Calculated properties

| Formula | Space group | Case | Theory | Result |
|---|---|---|---|---|
| Pb3 Si5 | P3m1 | +4.5% shear strain between [11-20] and [1-100] | DFT (LDA) | N(E) within ~0.2 eV of EF 0.270 states/eV per atom; energy relative to the unstrained structure 4.168 meV/atom; shearing stress (τ) 1.245 GPa |
| S2 Se3 Te3 Zn8 | Pm | - | GLLB-SC | electron band mass 0.12 m0 |